DFT results

| compound | symmetry | system | method | result |
|---|---|---|---|---|
| Sn2Si3 | Cm | +2% biaxial strain in the (001) plane | r²SCAN | calculated bandgap 0.3 eV |
| VSSe | P-6m2 | - | rev-vdW-DF2 | magnetic moment per atom 0.2 μB per atom |
| MoN₂Nb | P3̄m1 | at a pressure of 10 GPa | LDA | mean density of states in a window of roughly ±0.2 eV centred on E_F 0.389 states/eV per atom; mean carrier speed at the Fermi energy 6.153 10⁵ m/s |
| TaWC | P3m1 | - | GGA-PBEsol | B_0 301 GPa |